Calculated properties

r2SCAN+rVV10 run on Ag1 Rb2 Se2 in I4/mmm finished: net magnetic moment μ = 0.00 Bohr magnetons per atom
r2SCAN+rVV10 run on As2 Br1 Cl6 K1 in Cmcm finished: average volume per atom = 32.0 Å³/atom
r2SCAN meta-GGA run on I1 N1 Zn2 in Pnma finished: calculated density = 5.69 g/cc, signed distance to the hull of all other phases (positive above) = -57 meV per atom, cohesive energy = 2.59 eV/atom
r2SCAN meta-GGA run on H13 Li3 Na2 Si2 in P-1 finished: calculated density = 1.20 g/cc, signed distance to the hull of all other phases (positive above) = 60 meV per atom, cohesive energy = 2.47 eV/atom